crystal  space group  method  ΔEf [eV per atom]
Fe6Ge2N  No. 139  DFT-r2SCAN  -0.01
TaSi2N4  No. 194  DFT-r2SCAN  -1.18